First-principles data

| Crystal | Space group | Method | Enthalpy of formation [eV atom⁻¹] |
|---|---|---|---|
| rhombohedral C5 Gd1 Nb4 | No. 166 | r2SCAN | -0.57 |
| KLiAg2S2 | P21/m | r²SCAN+rVV10 | -0.74 |
| Ag3Mg8Al3S14 | P21 | HSEsol | -1.29 |
| monoclinic F5 Ga2 H2 N1 | No. 5 | r²SCAN+rVV10 | -2.14 |